{"compound": "Cl substituting on the Al site at the (211) twin interface in the θ phase CuAl2", "system": "most favorable segregation site, 1 solute per 0.74 nm²", "method": "r2SCAN meta-GGA", "shortest Cl-Al distance from the solute [Å]": 2.33, "shortest Cl-Cu distance from the solute [Å]": 3.12, "Bader charge of the Cl solute [e]": -1.06, "Voronoi volume of the Cl solute [Å³]": 18.6}
{"compound": "hexagonal lanthanum oxide", "space_group": "P-3m1, #164", "system": "N_i, at the energy minimum of the migration path", "method": "HSE06 hybrid DFT", "remark": "not checked against measurements", "lowest principal value of the elastic dipole (positive if it expands the crystal) (charge -3, Fermi level at the valence band top) [eV]": 9.5, "middle principal value of the elastic dipole (positive if it expands the crystal) (charge -3, Fermi level at the valence band top) [eV]": 16.9, "highest principal value of the elastic dipole (positive if it expands the crystal) (charge -3, Fermi level at the valence band top) [eV]": 16.9}